{"compound": "ScHfCu", "system": "(100)-oriented slab, ~8 Å thick, outermost Cu replaced by Li", "method": "GGA-PBEsol", "remark": "doubtful", "net magnetic moment μ [μB per atom]": 0.09}
{"compound": "Mg₂YSnN", "space_group": "P4/mmm, no. 123", "system": "neutral point defect V(Sn), 30-atom cell, μi = μi(pure element)", "method": "PET-MAD-S 1.6 (machine-learned potential)", "formation energy [eV]": 3.05}
{"compound": "Rh₂Pt₄In₃Sn₅", "space_group": "Pm, no. 6", "method": "PET-OMat-S (machine-learned potential)", "shear sound speed (polycrystalline) [km s⁻¹]": 1.651, "ΘD (elastic) [K]": 199.5}
{"compound": "IrIn₂O₆ (001)", "space_group": "P4₂/mnm, no. 136", "system": "t_film = 9.8 Å", "method": "GGA-PBEsol", "remark": "doubtful", "work function [eV]": 5.13}
{"compound": "Pd₂NiTe₂ (010)", "space_group": "Ibam, no. 72", "system": "t_film = 11.3 Å", "method": "HSE06", "density of states N(E) averaged over approximately EF ± 0.2 eV [states/eV per atom]": 0.383}
{"compound": "Ti₄TaMn", "space_group": "C2/m, no. 12", "method": "r²SCAN", "lattice parameter along the a axis [Å]": 9.391, "lattice parameter b [Å]": 4.467, "lattice constant c [Å]": 5.453, "crystallographic density Dx [g/cc]": 7.448, "nearest-neighbor distance averaged over all atoms [Å]": 2.546, "conventional unit cell angle β [degrees]": 123.6}
{"compound": "WMoSeTe₃", "space_group": "Pmn2₁, no. 31", "method": "LDA", "electron effective mass m* [m₀]": 0.58}
{"compound": "HfTiMoSi₆", "space_group": "P2, no. 3", "system": "point defect W(Hf), sublattice concentration 1/4", "method": "vdW-DF3-opt1", "density of states N(E) averaged over approximately EF ± 0.4 eV [states/eV per atom]": 0.300}
{"compound": "Mg₄IrRh₃", "space_group": "R-3m, no. 166", "system": "point defect Cd(Mg) (next to 3 Ir and 5 Rh), sublattice concentration 1/16", "method": "LDA", "remark": "doubtful: it includes the strain energy of another functional's geometry", "ΔE_sub [eV]": 0.93}
{"compound": "B₅N₄P", "space_group": "Imm2, no. 44", "system": "neutral point defect V(B) (next to 2 N and 2 P), 70-atom cell, μi = μi(pure element)", "method": "r2SCAN+rVV10", "remark": "doubtful: the cell isn't fully relaxed", "formation energy [eV]": -0.76}
{"compound": "Pu4S3OF4", "space_group": "I-42m", "method": "HSE06", "remark": "doubtful: it includes the strain energy of another functional's geometry", "mixing energy relative to PuOF and PuSF in the P4/nmm structure [meV/atom]": 37.05}
{"compound": "TaMoSi₂C₄", "space_group": "P3m1, no. 156", "method": "GGA-PBEsol", "formation enthalpy [eV/atom]": 0.11}
{"compound": "V₈Ni", "space_group": "I4/mmm, no. 139", "system": "neutral point defect Oᵢ, V-rich environment, 27 atoms per supercell", "method": "r²SCAN", "formation energy [eV]": -3.81}
{"compound": "TaPdNiTe₃", "space_group": "P2₁/m, no. 11", "system": "2D slab, thickness of 2 layers", "method": "r2SCAN+D3(BJ)", "work function [eV]": 4.67}
{"compound": "BaMoO₄", "space_group": "P2₁/m, no. 11", "method": "HLE16", "remark": "doubtful", "harmonic mean of the directional hole effective masses [m₀]": 5.365}
{"compound": "spinel Mg₂SiO₄", "system": "point defect Se(O), sublattice concentration 1/16", "observed": "undoped Mg2SiO4 (forsterite, Pnma): band gap 8.7 eV (300 K, normal-incidence specular reflectance)", "method": "HSE06", "theoretical largest spacing between adjacent energy levels near the Fermi level [eV]": 3.625, "theoretical energy gap between occupied and unoccupied states [eV]": 3.625}
{"compound": "LaRh₂NiGa₄ (10-10)", "space_group": "R-3m, no. 166", "system": "t_film = 6.0 Å", "method": "r²SCAN", "work function [eV]": 3.99}
{"compound": "ScGe", "space_group": "C2/c, no. 15", "system": "point defect As(Ge), sublattice concentration 1/14", "method": "r²SCAN", "ΔE_sub [eV]": -0.56}
{"compound": "Fe₅Co₇Pt₂", "space_group": "C2/m, no. 12", "method": "MS1", "density of states N(E) averaged over approximately EF ± 0.4 eV [states/eV per atom]": 0.568, "spin polarization near EF [%]": -48.65, "maximum atom-resolved spin moment [μB]": 2.975}
{"compound": "K2NaIrH6", "space_group": "Fm-3m", "system": "(110) surface, 11.3 Å film", "method": "SevenNet-l3i5 (machine-learned potential)", "surface energy [J/m²]": 0.24}
{"compound": "Ag2Bi2O2SSe", "space_group": "P4mm", "system": "Cl substituting for S, 1 in 4", "method": "HSE06+D3(BJ)", "remark": "doubtful: it includes the strain energy of another functional's geometry", "ΔE_sub [eV]": 0.51}
{"compound": "AgBiF4", "space_group": "P4/mmm", "system": "(101) surface, 9.8 Å film", "method": "GGA-PBEsol", "surface energy [J/m²]": 0.28}
{"compound": "TaSeTe", "space_group": "P3m1", "method": "HSE06+D3(BJ)", "theoretical Eg [eV]": 0.00}
{"compound": "IrCu₈ (100)", "space_group": "I4/mmm, no. 139", "system": "t_film = 7.6 Å", "method": "rMS-RPBEl", "remark": "doubtful: it includes the strain energy of another functional's geometry", "surface energy [J/m²]": 1.68}
{"compound": "Sc4AsP2Se", "space_group": "P4/mmm", "method": "r²SCAN", "density of states N(E) averaged over approximately EF ± 0.4 eV [states/eV per atom]": 0.236, "Voigt–Reuss–Hill shear modulus [GPa]": 67.75, "Young's modulus E in the Hill approximation [GPa]": 165.3, "mixing energy relative to Sc₄As₃Se and Sc₄P₃Se in the Pm-3m structure [meV/atom]": 5.730, "Voigt-Reuss-Hill Poisson ratio ν_VRH": 0.220, "vL (polycrystal) [km s⁻¹]": 6.700}
{"compound": "Mg₃Ir₂CuIn₃", "space_group": "P-62m, no. 189", "method": "GGA-PBEsol", "Voigt–Reuss–Hill shear modulus [GPa]": 44.66, "Young's modulus E in the Hill approximation [GPa]": 117.2, "elastic stiffness constant C11 [GPa]": 183.1, "elastic stiffness constant C12 [GPa]": 82.78, "elastic stiffness constant C13 [GPa]": 73.99, "elastic stiffness constant C33 [GPa]": 125.5}
{"compound": "Zr4VCN4", "space_group": "Cm", "method": "HSE06", "density of states N(E) averaged over approximately EF ± 0.4 eV [states/eV per atom]": 0.301}
{"compound": "KNbO₃", "space_group": "P4mm, no. 99", "system": "point defect F(O) (next to 2 Nb), sublattice concentration 1/24", "method": "SevenNet-0 (machine-learned potential)", "ΔE_sub [eV]": -0.96}
{"compound": "Ba₂Ge₂AsP₃", "space_group": "C2, no. 5", "method": "r²SCAN", "crystallographic density Dx [g/cc]": 4.589, "nearest-neighbor distance averaged over all atoms [Å]": 2.567, "lattice parameter along the a axis [Å]": 10.78, "lattice parameter b [Å]": 7.245, "lattice constant c [Å]": 7.304, "conventional unit cell angle β [degrees]": 131.8}
{"compound": "willemite-II Si₃N₄", "system": "neutral point defect V(N), 28 atoms per supercell", "method": "r2SCAN+D3(BJ)", "net spin magnetization integrated over the cell [μB]": 1, "maximum atom-resolved spin moment [μB]": 0.111}
{"compound": "SrCaPb₄Sn₂Te₈", "space_group": "I4/mmm, no. 139", "method": "r²SCAN", "harmonic mean of the directional hole effective masses [m₀]": 0.162, "mixing energy relative to SrPb₂SnTe₄ and CaPb₂SnTe₄ in the P4/mmm structure [meV/atom]": 0.691}
{"compound": "ErPdAsP (100)", "space_group": "P4/nmm, no. 129", "system": "t_film = 3.9 Å", "method": "GGA-PBEsol", "surface energy [J/m²]": 1.02}